Calculated properties

antiperovskite OSnSr3 [Pm-3m], -1% axial strain in the [110] direction by PBE -> density 4.781 g/cm³, mean distance to the nearest neighbour 2.791 Å, shortest distance from Sr to its first shell of neighbours 2.578 Å, longest distance from Sr to its first shell of neighbours 2.598 Å, mean transverse strain 0.195 %; vs measured: unstrained OSnSr3 (perovskite type, Pm-3m): density = 4.78 g/cm³